DFT results

Task: estimate the rev-vdW-DF2 result for an ordered monolayer of the amine C8H19N (R-NH2 → RNH2*, R = octyl) on bare ZrN(100) (remark: this kind of calculation missed its lab check).
Answer: grafting density σ with minimum energy per molecule (σ = 3.18, 3.82 or 4.77) 3.18 molecules/nm²

Q: What does PBEsol on r²SCAN geometries give for Li impurity in hexagonal NbN (niobium mononitride) [P6̄m2, hexagonal] (rich limits from the elemental reference phases or the onset of spontaneous vacancy formation, neglecting secondary compound phases) (remark: not checked against measurements)?
A: The Nb-rich equilibrium activation enthalpy of interstitial diffusion, with its most stable site as the zero of energy is 5.33 eV and the N-rich equilibrium activation enthalpy of interstitial diffusion, with its most stable site as the zero of energy is 7.99 eV.

Task: estimate the HSE06 on r²SCAN geometries result for an In atom (bonded to 7 O; to 6 O without the defect; 3.39 Å from the defect) at interstitial H (charge +1; as a hydroxyl; nearest metals Ga at 2.5 Å, In at 2.6 Å, In at 2.8 Å, In at 2.8 Å and In at 3.1 Å) in amorphous In-Ga-Zn-O (In:Ga:Zn = 2:3:1) (remark: such values missed their lab check, which had only other elements; a learned potential made the glass).
Answer: C_Q(¹¹⁵In) 164 MHz

Task: estimate the LAK with a full core hole on r²SCAN geometries result for an O atom (of a hydroxyl; neighbours Zn at 1.97 Å (which has 4 O), Zn at 2.01 Å (4 O), Zn at 2.06 Å (4 O); H at 1.006 Å; 1.01 Å from the defect) at interstitial H (charge +1; as a hydroxyl; nearest metals Zn at 2.2 Å, Zn at 2.3 Å, Zn at 2.4 Å, Zn at 2.5 Å and Zn at 2.6 Å) in a-InZnO (In:Zn = 1:5) (broadening width 1 eV, energies corrected to reproduce the experimental peak in ZnO) (remark: not checked against measurements; a learned potential made the glass).
Answer: O K-edge peak absorption cross section (single peak) 1.38 Mb